Calculated properties

r2SCAN predicts that a free-standing (111) slab, 0.71 nm thick, of scandium trialuminide (Al3Sc) (#221) (slab of 3 atomic layers, ordered Cl adlayer (3.5 atoms/nm²) on the top surface, 300 K, transport along [10-1]) (remark: not checked against measurements; for the clean film: very sensitive to the Fermi level) has a ballistic conductance normalised by that of the bare film for the same transport direction of 1.03.

r2SCAN on rescaled PBEsol geometries predicts that a free-standing (0001) slab, 0.79 nm thick, of cobalt metal (Co) (#194) (slab of 4 atomic layers, ordered H adlayer (9.6 atoms/nm²) on the top surface, 300 K, transport along [11-20]) (remark: not checked against measurements; for the clean film: a lower magnetic state may have been missed) has a ballistic conductance normalised by that of the bare film for the same transport direction of 0.709.